Calculated properties

thermal ALD of Ir on Ir(111) from Ir(C2H4)2(acac), then chd, doses: 10 Pa for 2 s then 100 Pa for 10 s, with 5 s purges, acac: acetylacetonate, chd: 1,3-cyclohexadiene
functional: a mean-field microkinetic model on r2SCAN+rVV10//rev-vdW-DF2 (worse than guessing on published processes)
remark: this model missed its lab check; the model has no sink for the precursor's carbon, so any that stays limits growth; no growth of Ir, with solid C favoured; that may be false, as this functional puts deposition too far uphill; not yet steady
net growth per cycle (GPC) of Ir at 100 °C: 0.020 atoms/nm²
net growth per cycle (GPC) of Ir at 300 °C: 0.00 atoms/nm²

thermal ALD of IrSi on Si-terminated IrSi(011) (axes b < a < c) from Ir(EtCp)(cod), then SiH3Cl, doses: 10 Pa for 2 s then 100 Pa for 10 s, with 5 s purges, cod: 1,5-cyclooctadiene
functional: a mean-field microkinetic model on rev-vdW-DF2 (worse than guessing on published processes)
remark: this model missed its lab check; growth from the precursor alone may be false; the model has no sink for the precursor's carbon, so any that stays limits growth; some by-products' volatility is assumed; no growth of IrSi, with solid C favoured; that may be false, as this functional puts deposition too far uphill
net growth per cycle (GPC) of Ir at 300 °C: 0.00 atoms/nm²
net growth per cycle (GPC) of Si at 300 °C: 0.00 atoms/nm²